Within DFT-r2SCAN, Ru2Ir3Zn in P4/mmm is found to have an unsigned quadrupole coupling constant (QCC) of Zn of 10.0 MHz and a max. NQR freq. (Zn) of 3.01 MHz.

La3N2Cl3 in Cmcm was studied in DFT-r2SCAN, where its r2SCAN E_g w/o SOC equals 1.61 eV.